First-principles data

| formula | case | method | remark | result |
|---|---|---|---|---|
| regular Si-O bond near the interface of SiO2 on the polar faces of 4H-SiC (model 4) | 1.4 Å into the amorphous SiO2 from interface 1, the Si face, (0001), of 4H-SiC against SiO2, total charge 0, reaction: Si-O + H2O → Si-OH + H-O | r2SCAN | one path at one site in one model; not checked against measurements | IS energy referenced to the separated reactants, neutral site and gas-phase H2O -0.21 eV; apparent activation energy relative to the separated neutral site and gas-phase H2O 1.25 eV; FS energy referenced to the separated reactants, neutral site and gas-phase H2O 0.62 eV |
| a regular As-As bond near the interface of Al2O3 on As-terminated GaAs(001) | 1.5 Å into the GaAs from interface 2, the lower As-terminated (001) face of GaAs against Al2O3, total charge 0, reaction: As-As + H2O → As-OH + H-As | r2SCAN | one path at one site in one model; may include a change elsewhere in the stack; not checked against measurements | IS energy referenced to the separated reactants, neutral site and gas-phase H2O -1.29 eV; FS energy referenced to the separated reactants, neutral site and gas-phase H2O -0.15 eV |
| O vacancy adjacent to the Si(001)/SiO2 interface in model 3 | 0.9 Å into the Si from interface 1, total charge 0, reaction: Si-Si + H2O → Si-OH + H-Si | HSE06 | one path at one site in one model; the bonds that change differ from those named; the reactants have a lower arrangement; not checked against measurements | IS energy referenced to the separated reactants, neutral site and gas-phase H2O 0.12 eV |
| oxygen vacancy (V_O) close to the interface between amorphous HfO2 and amorphous SiO2 (model 2) | 1.2 Å into the amorphous SiO2 from interface 1, total charge 0, reaction: Si-Si + H2O → Si-OH + H-Si | HSE06 | one path at one site in one model; not checked against measurements | IS energy referenced to the separated reactants, neutral site and gas-phase H2O -0.16 eV; apparent activation energy relative to the separated neutral site and gas-phase H2O 1.99 eV; FS energy referenced to the separated reactants, neutral site and gas-phase H2O -0.25 eV |